First-principles data

## Sr2Ag2Ga(100) surface (C2/c), 10.0 Å thick film
DFT-PBEsol results
surface energy: 0.62 J/m2

## PuSbTe(100) surface (P4/nmm), 8.5 Å thick film
PET-OMat-S (machine-learned potential) results
surface energy: 0.68 J/m2

## Sc2Pt4AlSi(010) surface (Amm2), 8.8 Å thick film
r²SCAN+SOC results
remark: doubtful: it includes the strain energy of another functional's geometry
surface energy: 1.88 J/m2

## TiAu2 (I4/mmm), (101) surface, 15.8 Å film
DFT-PBEsol results
surface energy: 2.14 J/m2

## Hf2ZrNbN4(11-20) surface (R-3m), 4.7 Å thick film
r²SCAN+D3(BJ) results
surface energy: 3.17 J/m2

## PbSnSSe(10-10) surface (R-3m), 6.0 Å thick film
rMS-RPBEl results
remark: doubtful: it includes the strain energy of another functional's geometry
surface energy: 0.20 J/m2

## Rb2TiF5 (Immm), (010) surface, 6.3 Å film
DFT (LDA) results
remark: doubtful: it includes the strain energy of another functional's geometry
surface energy: 0.54 J/m2

## NiB4(11-20) surface (R-3m), 7.2 Å thick film
PET-OMat-S (machine-learned potential) results
surface energy: 2.01 J/m2

## CrRh5(010) surface (Cmmm), 5.6 Å thick film
r²SCAN+rVV10 results
remark: doubtful: it includes the strain energy of another functional's geometry
surface energy: 2.80 J/m2

## RuIr (I41/amd), (110) surface, 9.4 Å film
vdW-DF-cx results
remark: doubtful: it includes the strain energy of another functional's geometry
surface energy: 3.63 J/m2

## TiV5(100) surface (Cmmm), 6.5 Å thick film
DFT-PBEsol results
surface energy: 2.50 J/m2

## Pt3Ni(11-20) surface (R-3m), 5.4 Å thick film
DFT-HSE06 results
remark: doubtful: it includes the strain energy of another functional's geometry
surface energy: 2.17 J/m2

## NiAuSn6 (C2/m), (110) surface, 9.9 Å film
MACE-MPA-0 (machine-learned potential) results
surface energy: 0.47 J/m2

## MnP-type PtSi(110) surface, 4.5 Å thick film
DFT-PBEsol results
surface energy: 1.66 J/m2

## Mn2Fe (C2/c), (001) surface, 5.9 Å film
DFT-PBEsol results
remark: doubtful
surface energy: 3.36 J/m2

## MgCu2SiS2Se2 (Fmm2), (110) surface, 8.3 Å film
DFT (LDA) results
remark: doubtful: it includes the strain energy of another functional's geometry
surface energy: 0.98 J/m2

## YSc5S6(010) surface (C2/m), 11.0 Å thick film
AM05 results
remark: doubtful: it includes the strain energy of another functional's geometry
surface energy: 1.09 J/m2

## BaSrPdAg(110) surface (F-43m), 13.5 Å thick film
DFT-r2SCAN results
surface energy: 0.49 J/m2

## Zr4SnPN2(11-20) surface (P-6m2), 5.0 Å thick film
DFT-PBEsol results
surface energy: 1.83 J/m2

## LaFeSi2 (R-3m), (11-20) surface, 5.9 Å film
DFT-r2SCAN results
remark: doubtful: it includes the strain energy of another functional's geometry
surface energy: 1.51 J/m2

## Mg3S2Se(010) surface (Immm), 13.2 Å thick film
PET-OMAD-S (machine-learned potential) results
surface energy: 0.42 J/m2

## FeCo5Zn2(100) surface (I4/mmm), 3.9 Å thick film
DFT-r2SCAN results
remark: doubtful: it includes the strain energy of another functional's geometry
surface energy: 1.97 J/m2

## SnO(010) surface (P212121), 8.2 Å thick film
DFT-PBEsol results
surface energy: 0.53 J/m2

## NaCl-type SnSe(110) surface, 12.6 Å thick film
DFT-PBEsol results
surface energy: 0.36 J/m2

## hcp Ca(0001) surface, 9.6 Å thick film
optB86b-vdW results
remark: doubtful: it includes the strain energy of another functional's geometry
surface energy: 0.54 J/m2

## NiGe4(101) surface (P4/nbm), 7.6 Å thick film
DFT-PBEsol results
surface energy: 0.68 J/m2

## RhPt(101) surface (P4/nmm), 10.2 Å thick film
r²SCAN+SOC results
remark: doubtful: it includes the strain energy of another functional's geometry
surface energy: 2.24 J/m2

## PdAgSn4(101) surface (P4/mmm), 11.4 Å thick film
r²SCAN+SOC results
remark: doubtful: it includes the strain energy of another functional's geometry
surface energy: 0.51 J/m2

## hcp Au(11-20) surface (P63/mmc), 7.2 Å thick film
PET-OMat-S (machine-learned potential) results
surface energy: 0.85 J/m2
measured: Au (Fm-3m): mean surface energy 1.41 J/m² (near melting point)

## BeHgZnS3(100) surface (Imm2), 3.7 Å thick film
DFT-r2SCAN results
surface energy: 0.31 J/m2

## MoB (I41/amd), (100) surface, 4.7 Å film
HSE12s results
remark: doubtful: it includes the strain energy of another functional's geometry
surface energy: 4.08 J/m2

## MgTl2Cl4(100) surface (C2/m), 11.6 Å thick film
DFT-PBEsol results
surface energy: 0.10 J/m2